Calculated properties

1. a bilayer of GaSe-type Ga2SSe (S-Ga-Ga-Se from the bottom) on ZrS2 in AbC BccB stacking, sites lettered from the bottom, anions in capitals, strained to a common lattice: LDA (remark: not checked against measurements) energy relative to AbC AbbA stacking 25.16 meV per unit cell, interlayer spacing between the facing atomic planes 2.984 Å, electrostatic potential step (vacuum above minus below) 262.9 mV, interlayer shear mode of rigid layers 12.8 cm-1, interlayer breathing mode of rigid layers 33.8 cm-1
2. SnO$_2$ (tin dioxide) (space group P4$_2$/mnm), mode I cleavage on (100), rutile-type structure: r²SCAN (remark: this method missed its lab check; leaves out plastic flow and lattice trapping) Griffith mode-I fracture toughness (lowest over the crack front's directions) 0.82 MPa m^0.5, Griffith mode-I fracture toughness (highest over the crack front's directions) 0.84 MPa m^0.5
3. initial complex formed between AlF$_3$ and HBr in the gas phase before protolytic cleavage to AlBrF$_2$ and HF, singlet: r2SCAN-D4//ωB97X-D3(BJ) (remark: not checked against measurements) enthalpy at 298 K relative to the separated reactants -49.2 kJ/mol
4. slab model of the orthorhombic Pca21 Hf$_{0.5}$Zr$_{0.5}$O$_2$ (001) surface (free-standing, 6 cation layers), polar axis c, Hf and Zr in alternate planes, 1×2 cell, with 2 × (OH⁻ added on the positive face and H⁺ added on the negative face), doped with 2 In for Hf and 1 O vacancy per 53 Å² cell, dopants in the middle layers: LDA on r2SCAN+rVV10 geometries (remark: not checked against measurements; includes a rearrangement of a face; sensitive to the arrangement of H; its sign can depend on which middle layer the dopants took) change on doping in the vacuum-level step (polarization's positive face minus polarization's negative face) -1.21 eV
5. non-crystalline Ga-Zn oxide of metal composition Ga:Zn = 1:5, Zn atom (bonded to 4 O at 1.92 to 2.06 Å), defect-free, quenched sample 5: HSE06 on r2SCAN geometries (remark: such values missed their lab check; a learned potential made the glass; the sign means little, as η is near 1) quadrupole coupling C_Q of ⁶⁷Zn -27.0 MHz
6. Pb2ZrTiO6 (space group R3m), Fe on Pb's site, on the 3a site with 9 O neighbours at a mean 2.77 Å: r2SCAN with HSE06 band edges (remark: a lower state may be missing; less sure for a partly filled d or f shell; the host's gap is unsure; this method missed its lab check) transition level above valence band (+3/+2) 0.36 eV, transition level below conduction band (+3/+2) 3.52 eV, transition level above valence band (+2/+1) 0.97 eV, transition level below conduction band (+2/+1) 2.91 eV, transition level above valence band (+1/0) 2.01 eV, transition level below conduction band (+1/0) 1.87 eV
7. adsorbate-free Y$_2$O$_3$(111) (bixbyite), ligand transfer O* + SO2Cl2 → O-SO2Cl* + Cl*, which hands Cl to a top Y atom (originally bonded to 5 O), 1.94 nm² cell: r2SCAN+rVV10 (remark: the saddle covers only a later part of the step) zero-point correction to the activation barrier (from the adsorbed state) -0.01 eV, zero-point correction to the transition-state energy (relative to the separated reactants) 0.03 eV
8. β-Si$_3$N$_4$(0001) (OH: 6.0 nm⁻², NH: 6.0 nm⁻²), band of the Si-O stretch of O bonded to Hf and Si (mixed with the Hf-O stretch of O bonded to Hf and Si; one mode per cell) at the reacting site after the step O-H* + HfCl4 → O-HfCl3* + HCl, 1.5 nm² cell: r2SCAN+rVV10 (remark: not checked against measurements; the product may have lower forms) infrared intensity (per cell, field normal to the surface) 340 km/mol